Simulation summary

formula; symmetry; method; remark; result
Ag2LiPO4; I-4, #82; DFT-PBEsol; doubtful: the cell is unstable against strain in DFT; "elastic constant C11 100.3 GPa; elastic constant C12 105.2 GPa; elastic constant C13 68.82 GPa; elastic constant C33 88.18 GPa; elastic constant C44 -1.00 GPa"
KCuH2; I-42d, #122; MACE-MPA-0 (machine-learned potential); -; "elastic constant C11 83.32 GPa; elastic constant C12 5.96 GPa; elastic constant C13 32.25 GPa; elastic constant C33 52.94 GPa; elastic constant C44 -50.94 GPa"
TaV2Ge2; P4/mbm; PET-OMAD-S (machine-learned potential); -; "elastic constant C11 131.5 GPa; elastic constant C12 315.2 GPa; elastic constant C13 114.7 GPa; elastic constant C33 250.6 GPa; elastic constant C44 88.41 GPa; highest zone-centre vibration of the computed cell 314.4 cm⁻¹"
La3P2; R-3m, #166; PET-OMAD-S (machine-learned potential); -; "elastic constant C11 65.95 GPa; elastic constant C12 43.79 GPa; elastic constant C13 37.16 GPa; elastic constant C33 78.98 GPa; elastic constant C44 -6.58 GPa"
Mn4Co3Ni; P4/mmm, #123; MEAM (force field); -; "elastic constant C11 148.2 GPa; elastic constant C12 197.4 GPa; elastic constant C13 164.7 GPa; elastic constant C33 194.9 GPa; elastic constant C44 91.17 GPa"
Fe2NiAs; I4/mmm, #139; PET-OMat-S (machine-learned potential); -; "elastic constant C11 165.9 GPa; elastic constant C12 175.9 GPa; elastic constant C13 93.88 GPa; elastic constant C33 183.4 GPa; elastic constant C44 55.75 GPa"
LuSbO4; P4/nbm, #125; MACE-MPA-0 (machine-learned potential); doubtful: the cell is unstable against strain in DFT; "elastic constant C11 248.1 GPa; elastic constant C12 90.01 GPa; elastic constant C13 109.7 GPa; elastic constant C33 344.3 GPa; elastic constant C44 -103.8 GPa"
MnCo3; P-6m2, #187; DFT (r2SCAN); doubtful; "elastic constant C11 -197.6 GPa; elastic constant C12 593.6 GPa; elastic constant C13 102.5 GPa; elastic constant C33 310.5 GPa; elastic constant C44 3.45 GPa"
PtNiAl2; Fm-3m; MACE-MPA-0 (machine-learned potential); -; "elastic constant C11 175.1 GPa; elastic constant C12 180.8 GPa; elastic constant C44 86.89 GPa"
LaAu2ZnGa2; P-3m1, #164; PET-MAD-S 1.6 (machine-learned potential); -; "elastic constant C11 139.1 GPa; elastic constant C12 85.95 GPa; elastic constant C13 51.24 GPa; elastic constant C33 117.8 GPa; elastic constant C44 -8.87 GPa"
CaAg3In; I4mm, #107; PET-OMAD-S (machine-learned potential); -; "elastic constant C11 51.23 GPa; elastic constant C12 64.47 GPa; elastic constant C13 60.78 GPa; elastic constant C33 102.9 GPa; elastic constant C44 24.56 GPa"
GdCuO2; R-3m, #166; rigid-ion Morse (force field); doubtful: it relaxed to a cell whose proportions differ from the given one's by over 8%; "elastic constant C11 127.1 GPa; elastic constant C12 40.21 GPa; elastic constant C13 54.02 GPa; elastic constant C33 330.9 GPa; elastic constant C44 -1.92 GPa"